r²SCAN+rVV10 gives a (100)-oriented NH4AgMoS4 surface (#82) (outermost layer S, subsurface S and H) a surface energy of 0.19 J/m2.

HSE06 hybrid DFT gives a Mg atom occupying an Y lattice site (Mg(Y)) in YCuW2O8 (#2) (remark: further charges may be stable) a transition level above valence band (0/-1) of 0.38 eV and a transition level below conduction band (0/-1) of 1.98 eV.

HSE06 hybrid DFT gives the complex formed by a La atom occupying a Zr lattice site and an Y atom occupying a Zr lattice site (La(Zr)–Y(Zr)) in monoclinic ZrO2 (#14) (remark: the host may rearrange around La_Zr–Y_Zr(+2); the host may rearrange around La_Zr–Y_Zr(+1)) a transition level above valence band (+2/+1) of 0.37 eV and a transition level below conduction band (+2/+1) of 4.84 eV.

r²SCAN+rVV10 predicts that InCrTe3 (#11) has an exfoliation energy of 19.1 meV/Å², an exfoliation energy of 57 meV/atom and a layer ionisation energy of 5.30 eV.

HSE06 hybrid DFT gives a (11-20)-oriented UOF4 surface (#160) (outermost layer 2 F, subsurface F, from the bulk band edges) an ionization energy of 10.89 eV.

r²SCAN with HSE06 band edges gives a Ge monovacancy (V(Ge)) in wurtzite-stannite Cu2CdGeSe4 (at the defect's most favorable μ limit) (remark: further charges may be stable) a formation energy with Fermi level in mid gap of 3.16 eV.

HSE06 hybrid DFT predicts that a (001)-oriented K3LiP2O7 surface (#20) (outermost layer half a layer of K, subsurface O, from the bulk band edges) has an ionization energy of 5.96 eV.

r2SCAN meta-GGA gives a (001)-oriented Li2Sm2Ge3 surface (#63) (outermost layer LiGe, subsurface Sm2Ge) an outer atoms move out from slab middle (Ge) of -0.01 Å and an outer atoms move out from slab middle (Li) of 0.26 Å.

r²SCAN+rVV10 with HSE06 band edges predicts that an O atom occupying a Br lattice site (O(Br)) in Mg2BrCl3 (#166) (at the defect's most favorable μ limit) has a formation energy with Fermi level at valence band top (charge +1) of 1.96 eV, a formation energy with Fermi level at valence band top (charge 0) of 2.79 eV and a formation energy with Fermi level at valence band top (charge -1) of 4.76 eV.

r2SCAN meta-GGA predicts that the complex formed by a substitutional As atom and the vacancy (As(C)–V(C)) in cubic diamond (C) has a transition level above valence band (+1/0) of 0.23 eV and a transition level above valence band (0/-1) of 1.00 eV.

HSE06 hybrid DFT gives a (011)-oriented CsReO4 surface (#62) (outermost layer half a layer of O, subsurface Re, half a layer of O and O, from the bulk band edges) an ionization energy of 9.68 eV.

HSE06 hybrid DFT predicts that the complex formed by a F atom occupying an O lattice site and an O monovacancy (F(O)–V(O)) in alpha-quartz GeO2 (#152) has a metastable transition level above valence band (+2/+1) of 1.44 eV, a metastable transition level below conduction band (+2/+1) of 4.03 eV, a metastable transition level above valence band (+1/0) of 4.34 eV, a metastable transition level below conduction band (+1/0) of 1.13 eV, a metastable transition level above valence band (0/-1) of 3.93 eV and a metastable transition level below conduction band (0/-1) of 1.54 eV.

r²SCAN+U+rVV10 gives VMoO5 (#85) a formation energy of -2.13 eV/atom.

r²SCAN+rVV10 with HSE06 band edges gives Ge on La's site in TlLaGeSe4 (Pbca) (in the growth that favours it most) (remark: further charges may be stable) a formation energy with Fermi level in mid gap of 0.53 eV.

HSE06 hybrid DFT predicts that a Ge atom occupying an As lattice site (Ge(As)) in MgAs2 (#98) has a transition level above valence band (+1/0) of 0.51 eV, a transition level below conduction band (+1/0) of 0.98 eV, a transition level above valence band (0/-1) of 0.62 eV and a transition level below conduction band (0/-1) of 0.87 eV.

r2SCAN meta-GGA gives the (10-10) surface of Nb2GaC MAX phase (P63/mmc) (ending in 2 C over Nb2Ga and, on the other side, ending in Nb2Ga over Nb2Ga) a mean surface energy of 2.68 J/m² and a mean tensile surface stress averaged over directions of 0.9 N/m.